RuSi(110) on an AgInO2(01-12) substrate, fit 2 | r2SCAN+rVV10 | work of separation per unit area 2.18 J/m^2 | shortest film–substrate distance 1.64 angstrom | interface dipole 0.688 eV
Ti5Te4(100) deposited on RuTe2(110) | r2SCAN+rVV10 with HSE06 band edges (remark: this method failed a lab check: a barrier's change between two metals on one substrate) | electron Schottky barrier -0.264 eV | hole Schottky barrier 0.965 eV